Computed values

According to r2SCAN+rVV10, w-GaN:B with B at 4.17% of cation sites (single-domain (0001) epitaxial film, +1% biaxial strain, alloy modeled by one Ga$_{46}$B$_{2}$N$_{48}$ SQS) (remark: this method missed its lab check) has a piezoelectric charge constant d$_{33}$,f of a clamped film, perpendicular to the film plane of 2.19 pm/V.

At the transition-state theory on HSE06-D3(BJ)//r2SCAN+rVV10 with a CCSD(T) cluster correction level, the reaction PH2* → PH* + H* (decomposition of an adsorbed fragment; the group's H moves to a surface C atom that is two bonds from its site) at two neighbouring top atoms (C-PH2 and bare C) on 4H-SiC(000$\bar{1}$) with all other sites capped by H (surface cell area 0.98 nm²) (remark: r2SCAN+rVV10 missed its lab check on barriers) shows a log10[k(1100 °C)/s⁻¹] of 10.7, a log10[k(1350 °C)/s⁻¹] of 11.0 and a log10[k(1600 °C)/s⁻¹] of 11.3.

At the TASK on r2SCAN geometries level, Sn-doped InAs (F-43m, 5.6×10²⁰ cm⁻³, 3.12% of In sites substituted) (periodically repeated neutral impurity, at the pure host's r2SCAN+rVV10 lattice constants, SOC not included) (remark: the same calculation in HSE06 missed its lab check; the sampled k-points may miss some valleys) shows an electron effective mass from the plasma frequency of 0.281 mₑ and an unscreened plasma energy ħω_p of 1.65 eV.

According to PBE0-D3(BJ), the gas-phase reaction Al(GeH3)Cl2 → AlCl2 + GeH3 (remark: not checked against measurements) has a bond dissociation enthalpy (BDE) at 298 K of 279.1 kJ/mol and an entropy of reaction, ΔS$_{rxn}$ (T = 298 K, P = 1 bar) of 138 J/(mol K).